r2SCAN+rVV10 run on TlTmSe2 (thallium thulium selenide) in R-3m, No. 166 finished: first moment of the normalized thallium partial phonon density of states = 44 cm⁻¹, first moment of the normalized thulium partial phonon density of states = 101 cm⁻¹, first moment of the normalized selenium partial phonon density of states = 134 cm⁻¹